DFT results

With PBEsol on HSE06 geometries, we obtain for germanium at a substitutional site complexed with a carbon interstitial defect in Si (silicon) (charge -1, spin 1/2, about Cs symmetry, nucleus: Ge with 4 Si at 2.41 to 2.47 Å, part of the defect, 3.97 Å from the atom with the most spin) a Voronoi spin population of the atom of 0.003 electrons.

Calculations on a hydrogen interstitial defect complexed with an oxygen interstitial defect in 4H-silicon carbide (4H polytype, charge 0, spin 1/2, about C1 symmetry, nucleus: Si with 4 C at 1.87 to 1.90 Å, 2.75 Å from the atom with the most spin) with HSE06 (remark: this charge is never the stable one) yield a Voronoi spin population of the atom of 0.061 electrons, a l = 1 component of the spin population in the atom's PAW sphere of 0.005 electrons and an atomic d spin population ρ$_{d}$ (PAW sphere) of 0.013 electrons.